Calculated properties

MgRhCuAu (No. 216) by r²SCAN => average Bader volume of Mg 5.0 Å³, average Bader volume of Rh 19.4 Å³, average Bader volume of Cu 11.7 Å³, average Bader volume of Au 21.8 Å³